Computed values

Within r2SCAN+rVV10//rev-vdW-DF2, the reaction BH3* + F* → BH2* + HF* on Mo(110) precovered with 7.1 F per nm² (1.12 nm² cell) (remark: the same calculation in rev-vdW-DF2 missed its lab check on clean surfaces' barriers; the layer rearranges into a higher form than its reference, and a lower one may exist; an adsorbed state may be short-lived) is found to have a reverse reaction barrier with respect to separately adsorbed products of 0.68 eV.